DFT results

Formula & Symmetry & Case & Theory & Remark & Result \\
\hline
cubic perovskite BaNiO3 & Pm-3m & on the lattice of SrNiO3 & AM05+U & doubtful & magnetic moment per atom 0.00 μ_B/atom \\
TaSSe & - & sheet, +3% uniaxial strain along a shortest lattice vector & r2SCAN+rVV10 & doubtful & WF 5.89 eV \\
ZnBAsO5 & P3121 & - & r²SCAN & - & average electron effective mass 0.35 m_e \\
SnHgBeSe4 & I-4 & - & PET-OMAD-S (machine-learned potential) & without LO-TO splitting & highest optical phonon frequency at Γ 490 cm⁻¹ \\
InMn5 & Cmmm & - & GGA-PBEsol & - & ρ 8.751 g/cm^3; average distance from each atom to its closest neighbor 2.417 angstrom; length of lattice vector a 3.838 angstrom; b-axis lattice constant 10.07 angstrom; unit-cell edge length c 3.826 angstrom; mean bond length between the Mn site and its 12 nearest neighbours 2.590 angstrom \\
Ag3Rb2KO6 & C2/m & - & HSE & - & calculated minimum direct band gap 2.502 eV \\
Ti3Cr2C2N3 & I4mm & at 8 GPa & GGA-PBEsol & - & volume change -2.812 % \\
XeF2 & I4/mmm & at 8 GPa & rVV10 & - & calculated band gap 1.63 eV \\
Ag3AsSe3 & R3c & +1.5% biaxial strain in the (0001) plane & mBJ & - & m_h* (harmonic average over directions) 0.468 m_e \\
Nb & Im-3m & -2% [001] uniaxial strain & r²SCAN & - & electronic density of states near the Fermi level (within about 0.2 eV) 1.478 states/eV per atom; ⟨v_F⟩ 5.705 10⁵ m/s; strain energy 3.009 meV per atom; σ_uniaxial (tensile > 0) -3.014 GPa \\
Mg6TiO8 & Fm-3m & - & DFT-LDA & - & calculated band gap 3.61 eV \\
C6H5N3OS & P21 & under 2 GPa pressure & rVV10 & - & calculated minimum direct band gap 2.428 eV \\
C2ZnN2Te2 & C2/m & at 0.5 GPa & HSE06+D3 & - & calculated minimum direct band gap 2.206 eV \\
BaLu2O4 & Fd-3m & - & MACE-MPA-0 (machine-learned potential) & - & bulk elastic modulus 105 GPa \\
CoZrHfSi2 & C2/m & - & r²SCAN & - & electronic density of states near the Fermi level (within about 0.2 eV) 0.639 states/eV per atom \\
AgK2 & P6/mmm & - & r2SCAN+SOC & - & V/N 37.9 Å3/atom \\
Sr3Ca3Si10 & C2 & - & PET-OMat-S (machine-learned potential) & - & V/N 23.1 Å3/atom \\
IrSn4 & Ccce & -3.6% biaxial strain in the (010) plane & r²SCAN & - & strain energy 33.20 meV per atom; mean in-plane stress σ_∥ (positive = tensile) -7.016 GPa \\
CuPdV2 & P4/mmm & - & HSE & - & bulk elastic modulus 198 GPa \\
Sc2NaRbS4 & P-6m2 & - & PET-MAD-S 1.6+D3(BJ) (machine-learned potential) & - & bulk elastic modulus 55 GPa \\
PbHfSr2O6 & R3 & - & HLE17 & - & average electron effective mass 0.53 m_e \\
Hf3B2N & P-3m1 & - & PET-OMat-S (machine-learned potential) & - & ΔH_f -0.95 eV atom⁻¹ \\
HfWTe4 & Cm & using the WVTe4 cell parameters & r2SCAN+rVV10 & - & average distance from each atom to its closest neighbor 2.758 angstrom; mean bond length between the Hf site and its 8 nearest neighbours 2.870 angstrom \\
CuAu-ordered InGaP2 & P-4m2 & +2.4% biaxial strain in the (001) plane, other dimensions held & GGA-PBEsol & - & average distance from each atom to its closest neighbor 2.457 angstrom; smallest first-neighbour distance of gallium 2.424 angstrom; maximum first-shell Ga–neighbour separation r_max 2.424 angstrom \\